{"compound": "Sr5Au2Sn5", "space_group": "C2/m, no. 12", "system": "neutral Sr-site vacancy (next to 1 Au, 8 Sn and 5 Sr), supercell size: 36 atoms", "method": "SOGGA11", "density of states within about 0.4 eV of the Fermi level [states/eV per atom]": 0.566}